Compound	Space group	System	Theory	Remark	Result
MgHfNiZn	F$\bar{4}$3m	(110) slab, 11.1 Å thick layer	SCAN+rVV10	-	density of states within about 0.2 eV of the Fermi level 0.540 states/eV per atom
CaMgAgGa	F$\bar{4}$3m	(110) slab, 12.2 Å thick layer	r2SCAN+SOC	-	density of states within about 0.2 eV of the Fermi level 0.458 states/eV per atom
K2NaZnF6	-	(110) film, about 9 Å thick	BEEF-vdW	-	density of states within about 0.2 eV of the Fermi level 0.804 states/eV per atom
SrCa$_2$Cu$_9$	C2/m	(100) slab, 4.2 Å thick layer	DFT-PBEsol	doubtful: the k-mesh, or the interpolation on it, may be too coarse	density of states within about 0.2 eV of the Fermi level 0.343 states/eV per atom
Sc$_6$RuGa$_2$	P$\bar{6}$2m	-	DFT-HSE06	-	density of states within about 0.2 eV of the Fermi level 0.504 states/eV per atom
MgFeRhPt	F$\bar{4}$3m	(110) slab, 8.6 Å thick layer	DFT-PBEsol	-	density of states within about 0.2 eV of the Fermi level 0.572 states/eV per atom; spin polarisation near the Fermi level -50.16 %; largest spin moment on one atom 3.203 μB
Cu$_3$Sn	-	(001) slab, approx. thickness 10 Å, Ti instead of the outermost Sn	DFT-HSE06	-	density of states within about 0.2 eV of the Fermi level 0.494 states/eV per atom
MnFe$_3$Co$_2$	Cmmm	-	SOGGA	-	density of states within about 0.2 eV of the Fermi level 0.818 states/eV per atom; spin polarisation near the Fermi level 30.58 %; largest spin moment on one atom 2.687 μB
V	Im-3m	(0001) surface, 10.6 Å film	DFT-r2SCAN	-	density of states within about 0.2 eV of the Fermi level 1.485 states/eV per atom
PdNiSn	-	(010) slab, ~9 Å thick, indexed on the ordered crystal's axes, outermost Pd replaced by Ag	DFT-HSE06	-	density of states within about 0.2 eV of the Fermi level 0.297 states/eV per atom
NiSe	-	(110) slab, approx. thickness 9 Å, Te instead of the outermost Se	DFT-HSE06	-	density of states within about 0.2 eV of the Fermi level 0.599 states/eV per atom
TaNb4Mo5	P4/mmm	-	DFT-r2SCAN	-	density of states within about 0.2 eV of the Fermi level 0.629 states/eV per atom